DFT results

Crystal; Symmetry; Method; Number of electrons in occupied 4d states per Pd atom; Pd 4d-band center vs. EF (occupied states) [eV]; Number of electrons in occupied 5d states per Pt atom; Pt 5d-band center vs. EF (occupied states) [eV]
Mg2PdPt9; P4/mmm; r2SCAN; 9.3; -2.80; 9.0; -3.36